1. hexagonal gallium(III) nitride, scandium–cadmium defect pair (ScGa–CdGa), charge 0, spin 1/2, about Cs symmetry, nucleus: Ga with 4 N at 1.93 to 1.95 Å, 1.95 Å from the atom with the most spin, mean of 2 alike: DD-PBE0 on HSE06 geometries (remark: the isotropic part lacks core polarization) Fermi contact term for ⁶⁹Ga -78.4 MHz, b(⁶⁹Ga) (axial hf term, A∥ = a + 2b) 1.43 MHz
2. niobium monoarsenide [I4$_1$md], unsupported (112) film with a thickness of 1.13 nm, made, 10 atomic layers thick, different top and bottom surfaces, ordered adsorption of H (3.2 atoms/nm²) on the Nb-terminated top only, conduction along [11-1] at 300 K: PBEsol + non-self-consistent spin-orbit coupling on rescaled r2SCAN geometries (remark: not checked against measurements; functionals differ widely on its moments) ballistic electrical conductance per unit transverse length 2.73 G₀/nm, Sharvin conductance per unit area 0.188 ×10¹⁵ S/m², ratio of ballistic conductance per cross-sectional area to that of the bulk 6.57, (σ/τ)/(σ/τ)_bulk at equal constant τ 3.70
3. gaseous Zr(OMe)4(NH3), name: amminetetramethoxozirconium: binary-encounter-Bethe (BEB) theory on G0W0 levels//ωB97X-D3(BJ) (remark: not checked against measurements) total electron-impact ionization cross section Q$_{ion}$(10 eV) 0.136 Å², total electron-impact ionization cross section Q$_{ion}$(12 eV) 1.50 Å², total electron-impact ionization cross section Q$_{ion}$(15 eV) 4.02 Å², total electron-impact ionization cross section Q$_{ion}$(20 eV) 10.0 Å², total electron-impact ionization cross section Q$_{ion}$(30 eV) 18.7 Å², total electron-impact ionization cross section Q$_{ion}$(50 eV) 26.4 Å²
4. bare Mo(110), band of the C-H stretch of CH3 bonded to Mo and Si (the 2nd highest in wavenumber of 3 such; one mode per cell) at the reacting site after the step SiHMe3 → SiMe3* + H*, 1.1 nm² cell: rev-vdW-DF2 (remark: the product may have lower forms) average length of the stretching bonds 1.135 Å
5. amorphous In-Ga-Zn oxide (In:Ga:Zn = 4:2:3), Zn atom (bonded to 4 O; 3.99 Å from the defect) at an O vacancy with one H 2.2 Å away (charge -1; as H on metal; the missing O was bonded to 2 In and 2 Ga; the metals nearest to the vacant site are In at 1.5 Å, Zn at 1.7 Å, In at 2.3 Å, Ga at 2.8 Å and Ga at 3.7 Å): r2SCAN (remark: such values missed their lab check; a learned potential made the glass; metals trap two of the electrons, and in HSE06 such forms are almost never as stable as charge +1) C_Q(⁶⁷Zn) 24.4 MHz, EFG tensor asymmetry 0.86
6. reaction of the SiGe model cluster SiH(GeH$_3$)$_2$-GeH$_3$ with OH⁻ and N(CH$_3$)$_4$⁺ in water that breaks the Si–Ge bond, associative route in 1 M pre-associated etchant with 3 extra explicit solvent waters: LC-ωPBE-D3(BJ)/SMD//B3LYP-D4 (remark: this method missed its lab check) relative Gibbs energy of the pre-reactive complex (25 °C, separated reactants as zero) 23.9 kJ mol⁻¹, relative Gibbs energy of TS1 (Si-O formation, 25 °C, separated reactants taken as zero) 53.1 kJ mol⁻¹, Gibbs energy change from the separated reactants to the first intermediate (adduct) at 25 °C 37.6 kJ mol⁻¹, G(INT2) − G(separated reactants) at 25 °C (bond broken, new group on the center) 31.4 kJ mol⁻¹, ΔG(TS3, H transfer) vs. separated reactants at 25 °C 37.5 kJ mol⁻¹, G$_{rel}$ of the product complex (25 °C, reference: infinitely separated reactants) -39.7 kJ mol⁻¹
7. Ge$_4$S$_3$Se [P-1], palladium interstitial ($\mathrm{Pd_{i}}$), chemically ordered alloy: HSE06 (remark: a lower state may be missing; a further charge may be stable; this method missed its lab check) lower limit of the stable charge states 0.00 e
8. diffusion of the Si self-interstitial along the coincidence interface of B20 CoSi(001) with N-terminated TiN(111), 6:15 heterointerface supercell, azimuthal angle 0°, misfit strain of 1.5% and -2.4% accommodated in TiN: RPBE (remark: the same calculation in r2SCAN missed its lab check; an idealized interface; the defect's lowest form includes an antisite, and might come apart; not relaxed in its magnetic state; the interface was relaxed in a higher electronic state) ΔE$_m$ ([100]) 1.50 eV
9. Ga-Zn-O in the amorphous phase (Ga:Zn at. ratio 2:1), O atom (bonded to 1 Ga and 2 Zn; 3.39 Å from the defect) at interstitial H (charge -1; as a hydroxyl; nearest metals Zn at 2.2 Å, Zn at 2.5 Å, Ga at 2.5 Å, Ga at 2.7 Å and Ga at 2.7 Å): r2SCAN (remark: such values missed their lab check; a learned potential made the glass; the structure isn't a minimum in HSE06; metals trap two of the electrons; includes a lasting rearrangement of the glass) C_Q (e²qQ/h) of ¹⁷O 5.79 MHz, EFG tensor asymmetry 0.77
10. gaseous GeH3(vinyl), name: vinylgermane: binary-encounter-Bethe (BEB) theory on G0W0 levels//ωB97X-D3(BJ) (remark: this method missed its lab check) total electron-impact ionization cross section at the peak 9.96 Å²
11. titanium monosilicide [Pnma], magnesium diffusing by the vacancy mechanism, substituting for Si, with an Si vacancy partner, cell setting b < c < a: RPBE on r2SCAN geometries (remark: not checked against measurements) E$_b$(solute–vacancy), with E$_b$ > 0 for attraction 0.06 eV
12. aqueous hydrolysis of the germanium model compound Ge(GeH$_3$)(OH)$_2$-GeH$_3$ at the Ge-Ge bond, pure water, 4 explicit water molecules added, via the associative pathway: B3LYP-D4/C-PCM (remark: this method missed its lab check; ωB97M-V's barriers for Ge and SiGe are far above those from measured etch rates) increase in Gibbs energy at 25 °C across the pair of points setting the barrier in ωB97M-V 137.4 kJ mol⁻¹
13. NiSi2 [Fm-3m], Ag on Si's site: r2SCAN (remark: not checked against measurements) dissolution energy of Ag with elemental bulk Ag and Si as reference states 0.25 eV
14. ZrO$_2$ + 6.25 at.% Sr (cation basis), orthorhombic Pbca, antipolar, with 3.12% of O sites empty to balance the dopant charge, in-plane lattice fixed to the polar phase's (001) plane at -2% biaxial strain, most stable orientation of this phase, one Zr$_{30}$Sr$_2$O$_{62}$ special quasirandom structure: r2SCAN+rVV10 mean net Bader charge of Sr 1.60 e, mean net Bader charge of Zr 2.68 e, mean net Bader charge of O -1.35 e
15. zirconium orthosilicate [I4$_1$/amd], nitrogen–aluminum defect pair (NO–AlSi), charge +3, spin 1/2, about C1 symmetry, nucleus: O with 1 Si at 1.63 Å and 2 Zr at 2.16 to 2.23 Å, 3.17 Å from the atom with the most spin: DD-PBE0 on HSE06 geometries ¹⁷O Fermi contact term -1.25 MHz, anisotropic ¹⁷O hyperfine coupling constant b (A∥ = a + 2b) -0.96 MHz, ¹⁷O quadrupolar coupling constant C$_Q$ -2.40 MHz, spin density integrated over the atom's Voronoi cell 0.005 electrons
16. first intermediate in the aqueous cleavage of the B-O bond of BF2-OSi(OH)3 (a cluster model of borosilicate glass) by HF2⁻ with NH4⁺, 3 further explicit waters, etchant at 1 mol/L, its parts already together, associative path; at this point: adduct: B3LYP-D4/C-PCM r(B–O_leaving) 1.444 Å
17. gas-phase dissociative electron attachment e⁻ + B(NH2)(NHtBu)2 → B(NH2)(NHtBu)⁻ + NHtBu: B2GP-PLYP-D3(BJ)//ωB97X-D3(BJ) (remark: not checked against measurements) minimum energy thermochemically required for the reaction at 0 K 4.87 eV
18. wet-etch step in which H$_3$PO$_4$ in water breaks the Ge-O bond of Ge(OH)$_3$-OSiH$_3$ (cluster model of the oxide formed on SiGe), extra explicit waters: 2, etchant: 1 M, mechanism: associative, path: alternative to the lowest found: r2SCAN-D4/SMD//B3LYP-D4 (remark: this method missed its lab check) overall free-energy barrier ΔG‡ (25 °C, largest climb from the reactants or any earlier minimum) 33.5 kJ mol⁻¹
19. RuSi [Pm-3m], Cr migration by the vacancy mechanism, on Si's site, paired with a vacancy of Si: r2SCAN QTAIM (Bader) net atomic charge of Cr at the saddle point 0.82 e, Cr magnetic moment at the saddle point 3.12 μB, transition-state relaxation volume 3.1 Å3, minimum Cr-Ru distance at the transition state 2.34 Å
20. polar orthorhombic (Pca21) ZrO$_2$ with Ge on 3.12% of the cation sites and Ce on 3.12% of the cation sites, stress-free, Zr$_{30}$GeCeO$_{64}$ SQS supercell, one configuration: PBEsol (remark: not checked against measurements) isotropic aggregate bulk modulus, (K$_V$ + K$_R$)/2 200 GPa, VRH shear modulus 96 GPa
21. Cl-terminated Si(100)-(2×1) (one Cl per dimer atom), Hf atom (in C13H17HfO; bonded to O and 10 C, and to Cl of the surface) of reacted Hf(MeCp)2Me(OMe) (split into C13H17ClHfO (with Cl from the slab, with no bond to the surface) and CH3 (on Si)), coverage 0.42 × 10¹⁴ cm⁻²: PBEsol ΔSCF on r2SCAN+rVV10 geometries (remark: not checked against measurements; other products may be lower; less sure for a transition metal in a compound) core-level Hf 4f7/2 binding-energy shift (relative to Hf bonded to O and 11 C in gaseous Hf(MeCp)2Me(OMe)) 0.11 eV
22. In-Zn-O in the amorphous phase (In:Zn at. ratio 1:5), Zn atom (bonded to 4 O at 1.94 to 2.03 Å), defect-free, melt-quenched sample 3: LAK on r2SCAN geometries (remark: such values missed their lab check; a learned potential made the glass) C_Q(⁶⁷Zn) 10.9 MHz
23. α-cristobalite SiO2(101) with 4.9 single silanols per nm², band of the bend of OH bonded to Hf and Si (the higher in wavenumber of 2 such; one mode per cell) at the reacting site after the step O-Hf(C5H5)(OH)2* + H2O → O-Hf(OH)3* + CpH (earlier: HfCp(NMe2)3 binds at O-H and loses NMe2 as HNMe2, then H2O replaces the grafted group's NMe2 with OH, releasing HNMe2 (twice)), 1.6 nm² cell: rev-vdW-DF2 (remark: not checked against measurements; the product may have lower forms) surface-normal component of the infrared intensity per cell 220 km/mol
24. β-phase Ga$_2$O$_3$ (010) facet with a hydroxyl layer of 5.8 terminally bound and 5.8 bridge-bonded OH per nm², O atom (bonded to H and C; donating an H bond to O) of intact adsorbed HCOOH, coverage 0.73 × 10¹⁴ cm⁻²: HSE06 ΔSCF on r2SCAN+rVV10 geometries (remark: its lab check passed, but had no case like this; partly dissociated, with a bond stretched by over 18%; at best metastable, as a reacted form is lower) BE(O 1s) relative to E$_{vac}$ of the surface prior to adsorption (single-line experimental calibration) 538.28 eV, ΔBE(O 1s) vs. the substrate peak 2.53 eV